α-cristobalite SiO2(101) with 4.9 single silanols per nm², after adsorbing 3.7 HF per nm², 1.63 nm² cell by r²SCAN+rVV10 → mean QTAIM (Bader) atomic charge in the starting surface, surface Si subsequently bonded to 1 added F 3.35 e, mean atoms-in-molecules (AIM) Bader charge after the modification for surface Si having 1 added F in its coordination shell 3.37 e, d_bb(Si–O), mean over intact back bonds, before modification, surface Si bonded to 1 added F 1.619 Å, ⟨d(Si–O)⟩ of the intact back bonds after modification for surface Si bonded to 1 of the added F atoms 1.606 Å
initially bare AlN(10-10) surface at HCl coverage of 1.1 nm⁻², lateral cell area of 0.93 nm² by r²SCAN+rVV10 → mean QTAIM (Bader) atomic charge in the starting surface, surface N subsequently bonded to 1 added H -2.42 e, mean atoms-in-molecules (AIM) Bader charge after the modification for surface N having 1 added H in its coordination shell -2.05 e, d_bb(N–Al), mean over intact back bonds, before modification, surface N bonded to 1 added H 1.804 Å, ⟨d(N–Al)⟩ of the intact back bonds after modification for surface N bonded to 1 of the added H atoms 1.891 Å
Si(111), each top Si atom capped by one H, after adsorption of 3.5 H nm⁻², lateral cell area of 1.15 nm² by r²SCAN+rVV10 (remark: a rebuilt layer, which a real surface needn't reach) → mean QTAIM (Bader) atomic charge in the starting surface, surface Si subsequently bonded to 1 added H 0.34 e, mean atoms-in-molecules (AIM) Bader charge after the modification for surface Si having 1 added H in its coordination shell 0.96 e, ⟨d(Si–Si)⟩ of the intact back bonds before modification for surface Si bonded to 1 of the added H atoms 2.351 Å, post-modification average Si–Si back-bond distance (unbroken bonds) at surface Si sites with 1 added H 2.336 Å
initially clean amorphous InGaZnO4 after adsorption of 7.7 HCl/nm², lateral cell area of 1.16 nm² by r²SCAN+rVV10 (remark: a rebuilt layer, which a real surface needn't reach; one patch of a glass that a learned potential made) → mean QTAIM (Bader) atomic charge in the starting surface, surface Zn subsequently bonded to 1 added Cl 1.30 e, mean atoms-in-molecules (AIM) Bader charge after the modification for surface Zn having 1 added Cl in its coordination shell 1.33 e, d_bb(Zn–O), mean over intact back bonds, before modification, surface Zn bonded to 1 added Cl 1.912 Å, ⟨d(Zn–O)⟩ of the intact back bonds after modification for surface Zn bonded to 1 of the added Cl atoms 1.955 Å
aminated monoclinic HfO2(001), with 3.8 bridging NH2 and 3.8 bridging OH per nm², after replacing 3.8 NH2 per nm² by F, lateral cell area of 1.05 nm² by r²SCAN+rVV10 (remark: the starting surface has a lower form) → mean QTAIM (Bader) atomic charge in the starting surface, surface Hf subsequently bonded to 1 added F 2.68 e, mean atoms-in-molecules (AIM) Bader charge after the modification for surface Hf having 1 added F in its coordination shell 2.72 e, d_bb(Hf–O), mean over intact back bonds, before modification, surface Hf bonded to 1 added F 2.124 Å, ⟨d(Hf–O)⟩ of the intact back bonds after modification for surface Hf bonded to 1 of the added F atoms 2.121 Å
F-covered NiAl(110) at a coverage of 26.0 F atoms/nm², starting from the clean surface, lateral cell area of 0.92 nm² by r²SCAN+rVV10 (remark: a rebuilt layer, which a real surface needn't reach) → mean QTAIM (Bader) atomic charge in the starting surface, surface Ni subsequently bonded to 2 added F -1.81 e, mean atoms-in-molecules (AIM) Bader charge after the modification for surface Ni having 2 added F in its coordination shell 0.33 e, d_bb(Ni–Al), mean over intact back bonds, before modification, surface Ni bonded to 2 added F 2.380 Å, ⟨d(Ni–Al)⟩ of the intact back bonds after modification for surface Ni bonded to 2 of the added F atoms 2.639 Å
rearranged form of bare C54-TiSi2(001), after adsorbing 5.1 H per nm², lateral cell area of 1.57 nm² by r²SCAN+rVV10 → mean QTAIM (Bader) atomic charge in the starting surface, surface Si subsequently bonded to 1 added H -0.59 e, mean atoms-in-molecules (AIM) Bader charge after the modification for surface Si having 1 added H in its coordination shell 0.01 e, mean length of the intact back bonds to Si, Ti before the modification (surface Si bonded to 1 H of the added atoms) 2.521 Å, mean length of the intact back bonds to Si, Ti after the modification (surface Si bonded to 1 H of the added atoms) 2.569 Å
fluorinated rutile SnO2(110), with 4.7 terminal F and 4.7 bridging F per nm², after replacing 3.1 O per nm² by 2 F each, 1.29 nm² cell by r²SCAN+rVV10 (remark: a rebuilt layer, which a real surface needn't reach; sensitive to the slab's thickness) → Bader charge before modification (mean), lifted surface Sn bonded to 4 added F 2.68 e, Bader charge after modification (mean), lifted surface Sn bonded to 4 added F 2.80 e